First-principles data

DFT (LDA) run on LaCoBN (space group P4/nmm), (100) surface, 16.6 Å film (remark: doubtful: it includes the strain energy of another functional's geometry) finished: specific surface energy = 2.1 J/m²
DSH run on Cs3SO4F (space group P-43m), neutral H interstitial, 36-atom cell (remark: doubtful: differences from other cells or methods may come from unequal k-meshes, smearings or other settings) finished: highest spin magnetic moment among all atomic sites = 0.804 Bohr magnetons